DFT results

## cubic MoNi2Al [Fm-3m]
PET-OMat-S (machine-learned potential) results
lowest q = 0 optical phonon frequency ν_opt (minus sign if imaginary): 122.9 cm⁻¹

## monoclinic BiSbSe3 [Cc]
PET-OMAD-S (machine-learned potential) results
remark: doubtful: it relaxed to a cell whose proportions differ from the given one's by over 8%
lowest q = 0 optical phonon frequency ν_opt (minus sign if imaginary): 35.97 cm⁻¹

## trigonal MgCd3S2Se2 [P3m1]
PBEsol results
lowest q = 0 optical phonon frequency ν_opt (minus sign if imaginary): 28.76 cm⁻¹

## pyrite-type RuS2 [Pa-3]
PBEsol results
lowest q = 0 optical phonon frequency ν_opt (minus sign if imaginary): 179.1 cm⁻¹

## ScAlO3 [R32]
rigid-ion Morse (force field) results
lowest q = 0 optical phonon frequency ν_opt (minus sign if imaginary): 212.1 cm⁻¹

## rhombohedral PbSiP2 [R3m]
PET-MAD-S 1.6+D3(BJ) (machine-learned potential) results
lowest q = 0 optical phonon frequency ν_opt (minus sign if imaginary): 65.94 cm⁻¹

## orthorhombic InSe [Pnnm], constrained to the InS lattice
PBEsol results
lowest q = 0 optical phonon frequency ν_opt (minus sign if imaginary): 30.43 cm⁻¹

## tetragonal Ba2NbTiO6 [P4/mmm]
MACE-MPA-0 (machine-learned potential) results
lowest q = 0 optical phonon frequency ν_opt (minus sign if imaginary): -99.04 cm⁻¹

## tetragonal YOCl [P4/nmm], +2.25% shear strain between [001] and [100]
LDA results
lowest q = 0 optical phonon frequency ν_opt (minus sign if imaginary): 108.2 cm⁻¹
mean high-frequency relative permittivity: 4.503
orientationally averaged refractive index in the long-wavelength limit: 2.122

## rhombohedral ordered Ru3Ge0.5Sn0.5 [R-3m]
PET-OMat-S (machine-learned potential) results
lowest q = 0 optical phonon frequency ν_opt (minus sign if imaginary): 71.09 cm⁻¹

## orthorhombic MnCoPtCu [Pmmm]
MACE-MPA-0 (machine-learned potential) results
lowest q = 0 optical phonon frequency ν_opt (minus sign if imaginary): 130.3 cm⁻¹

## HfN [P63/mmc], +1.6% uniaxial strain along [0001], other dimensions held
PBE results
lowest q = 0 optical phonon frequency ν_opt (minus sign if imaginary): 128.8 cm⁻¹

## cubic Cu4NH [P-43m], biaxially strained by -2.4% in the (001) plane
PBEsol results
lowest q = 0 optical phonon frequency ν_opt (minus sign if imaginary): 65.94 cm⁻¹

## TiO2 [P42/nmc]
PBE results
lowest q = 0 optical phonon frequency ν_opt (minus sign if imaginary): -61.79 cm⁻¹

## tetragonal ordered ZnS0.5Se0.5 [P-4m2], biaxially strained by +2.4% in the (110) plane, cell otherwise fixed
revPBE+D3 results
lowest q = 0 optical phonon frequency ν_opt (minus sign if imaginary): 52.32 cm⁻¹

## GaAlN2 [R3m], +3% biaxial strain in the (11-20) plane
r2SCAN results
lowest q = 0 optical phonon frequency ν_opt (minus sign if imaginary): 182.5 cm⁻¹